First-principles data

keatite (SiO2) in P43212, -3% uniaxial strain along [110] | DFT-PBEsol | electron band mass 0.54 m_e [observed: SiO2 (amorphous): electron mass 0.5 m_e (film, tunnelling effective mass, thermally grown thin oxide, Fowler-Nordheim tunnelling)]